Computed values

Compound	Symmetry	Functional	Distance to the next valence band [eV]
Zr3Cu2Na2S8	C2/m	r2SCAN meta-GGA	0.27
AsOCl	P2_1/c	r2SCAN+rVV10	0.61
AuCs2H	Cmcm	r2SCAN+rVV10	1.65
Zn2TbPN4	I-42m	r2SCAN meta-GGA	0.92
imiterite (HgAg2S2)	P2_1/c	r2SCAN meta-GGA	0.01
K3Y2BiO6	C2/m	r2SCAN meta-GGA	0.98
Ga2Mg3S6	R3	r2SCAN meta-GGA	0.42
LiSr2LaTe4	P2/m	r2SCAN+rVV10	0.01
InNaBr3	R3	r2SCAN+rVV10	1.39
alpha-W2HoKO8	-	r2SCAN meta-GGA	0.01
β-KrF2	P4_2/mnm	r2SCAN+rVV10	0.74
SrBaSb2	P-62m	r2SCAN+rVV10	0.00